First-principles data

Compound; Case; Method; Remark; Transition level above valence band of amorphous In2O3 (+1/0) [eV]
substitutional Al on an In site with added F near the amorphous HfO₂/amorphous In₂O₃ interface; 6.7 Å into the amorphous In2O3 from interface 1; HSE06; "one site in one model; one charge is only metastable; the glass itself may hold the carrier; includes a wider rearrangement of the stack; involves a charge at which the stack's own anions bond to each other; this method missed its lab check"; 2.19